Compound & Case & Theory & Remark & Share of the named motion in the band [%] \\
\hline
OH-terminated α-Al2O3(0001) with 15.3 bridging OH nm⁻² & band of the twist of CH2 bonded to two C (mixed with the rock of CH3 bonded to C; one mode per cell) at the reacting site after the step O-H* + Ru(EtCp)2 → O-Ru(EtCp)* + EtCpH, 1.4 nm² cell & r²SCAN+rVV10 & the product may have lower forms & 53 \\
amorphous SiO2 surface with 4.1 OH groups per nm² & band of the bend of OH bonded to Si (the highest in wavenumber of 3 such; one mode per cell) at the reacting site before the step O-H* + (O)2Hf(NEtMe)2* → (O)3Hf(NEtMe)* + HNEtMe (earlier: Hf(NEtMe)4 binds at O-H and loses NEtMe as HNEtMe, then the grafted group loses NEtMe as HNEtMe to another O-H), 1.5 nm² cell & r²SCAN+rVV10 & one small patch, and a learned potential made the glass & 77 \\
β-Si3N4(10-10) covered with NH2 (4.5 nm⁻²) and NH (4.5 nm⁻²) & band of the scissor of NH2 bonded to Si (mixed with the scissor of NH2 bonded to Hf and Si; the higher in wavenumber of 2 such; one mode per cell) at the reacting site after the step N-H* + Hf(NMe2)4 → N-Hf(NMe2)3* + HNMe2, 1.3 nm² cell & r²SCAN+rVV10 & the product may have lower forms & 73 \\